DFT results

| formula | system | theory | remark | Ga 2p chemical shift in binding energy, referenced to the average of all Ga sites in the defect-free film [eV] |
|---|---|---|---|---|
| a-InGaZnO$_{4}$ (low density, 5.53 g/cc) | Ga atom (neighbours O at 1.88, 1.89, 1.92, 1.95 and 2.00 Å; nearest metal In at 2.90 Å), defect-free, quenched sample 3 | r2SCAN ΔSCF | not checked against measurements; a learned potential made the glass | 0.14 |